Calculated properties

Crystal & Symmetry & Theory & Result \\
\hline
AlBPSb & R3m & DFT-PBE & crystal density 3.986 g cm⁻³; mean nearest-neighbour (NN) spacing 2.163 Å; a-axis length 3.804 Å; lattice constant c 19.00 Å; mean Al-site bond distance (CN = 3) 2.359 Å \\
Ga₂ZnSiO₆ & I4/m & DFT (LDA) & crystal density 5.518 g cm⁻³; mean nearest-neighbour (NN) spacing 1.786 Å; a-axis length 5.503 Å; lattice constant c 6.538 Å; mean Ga-site bond distance (CN = 4) 2.019 Å \\